formula	space group	functional	average high-frequency dielectric constant	n∞ (orientational average)	measured
anatase-type tin dioxide	I4₁/amd, No. 141	DFT-PBEsol	4.183	2.045	SnO2 (cassiterite, P42/mnm): refractive index = 1.9968 (at 589 nm, anisotropic crystal); SnO2 (rutile, P42/mnm): electronic permittivity = 4